Simulation summary

* Zn3Pt3Ge2 (Pm), Zn-site Mg (next to 5 Pt and 1 Zn), 16.7% Mg: optB88-vdW density of states within about 0.4 eV of the Fermi level 0.318 states/eV per atom
* ordered GaAs0.5Sb0.5 (P3m1), neutral native Ga interstitial, 36-atom cell, from the pure elements: optB88-vdW (remark: doubtful: it includes the strain energy of another functional's geometry) defect formation energy 1.79 eV
* Zn2MgTe3(100) (Imm2), 4.4 Å film: HSE06@PBE calculated smallest direct gap 3.375 eV
* WV(010) (Cmmm), 11.0 Å film: DFT (PBEsol) surface energy 3.18 J/m2
* In4Te2SeS (P3m1): HSE06@PBE (remark: doubtful: the step to a band edge, which was taken from another method's bands, may not hold here) calculated gap between filled and empty levels 0.000 eV
* PbSb2O6-type CaSb2O6, Sb-site Ge, 1 in 16: DFT (PBEsol) calculated widest gap near the Fermi level 2.813 eV, calculated gap between filled and empty levels 0.000 eV; vs measured: undoped CaSb2O6 (layered structure, P-31m): band gap = 3.6 eV
* Ga6TeSe3S2 (Cm), 2D sheet, 1 layer: DFT-LDA (remark: doubtful: it includes the strain energy of another functional's geometry) energy of formation -0.53 eV/atom
* VCu3SeS3 (R3m): DFT (PBE) density 4.193 g/cm³, mean distance to the nearest neighbour 2.265 Å, lattice constant a 7.839 Å, lattice constant c 9.305 Å, mean distance from S to its 4 nearest neighbours 2.283 Å, mean distance from Se to its 4 nearest neighbours 2.422 Å
* cubic AlP(110), 5.8 Å film: r2SCAN meta-GGA ionization energy 5.79 eV
* alpha-cristobalite SiO2: revPBE (remark: doubtful: it includes the strain energy of another functional's geometry) energy of formation -2.45 eV/atom; vs measured: formation enthalpy = -909.5 kJ/mol (α-cristobalite, 298 K)
* cubic ZrN, Zr-site Pb, 1 in 16: DFT (PBEsol) lattice constant a 4.591 Å, mean distance from the doped site to its 6 nearest neighbours 2.412 Å, change in volume per atom 2.603 %
* ordered Zr0.5Ti0.5Si (Pmc21): DFT (PBEsol) density of states within about 0.4 eV of the Fermi level 0.378 states/eV per atom
* AlInAsP (Pmm2), neutral vacancy on the As sublattice, 32-atom cell: DFT (PBEsol) mean outward shift of the defect site's first shell of neighbours -0.242 Å, largest shift of a host atom 0.531 Å
* Sc4InAlN6 (Cm), Cd substituting for Sc (site 4 of 4), 12.5% Cd: DFT (PBE) calculated widest gap near the Fermi level 1.407 eV, calculated gap between filled and empty levels 0.000 eV
* CdCuBe4 (F-43m), neutral Cu on the Be site, 24-atom cell, from the pure elements: WC (remark: doubtful: it includes the strain energy of another functional's geometry) defect formation energy -0.63 eV
* rhombohedral Al4C3, neutral vacancy on the C sublattice (6-fold site), under -1.5% of biaxial strain in the (0001) plane, 28-atom cell: BLYP largest spin moment on one atom 0.003 μB